crystal  symmetry  theory  atomic volume [Å³ per atom]
Co₄PtRh₃  R3m  r2SCAN meta-GGA  12.8